Formula  Symmetry  System  Functional  net magnetization [μB per atom]
GdScO3  Pnma  -3% uniaxial strain along [001]  PBEsol  1.40
V3S2Se4  P-3m1  -  r²SCAN  0.35